- hydroxylated α-Al2O3(0001), with 15.3 bridging OH per nm², reaction O-H* + Al(OMe)3 → O-Al(OMe)2* + MeOH (first ligand exchange), 1.37 nm² cell: rev-vdW-DF2//r2SCAN+rVV10 (remark: r2SCAN+rVV10 missed its lab check on barriers; the path ends above the lowest product, and the step's own rise may be far lower) overall barrier (largest rise from any state to a later one, desorption included) 1.12 eV
- near-surface outward diffusion of atomic N in the Al-terminated Al3Ta(110) slab, 1.4 N atoms/nm², from its most stable site 2.15 to 5 Å deep to that up to 2.15 Å deep: BEEF-vdW on rescaled rev-vdW-DF2 geometries (remark: not checked against measurements) overall barrier (without zero-point energy) 1.02 eV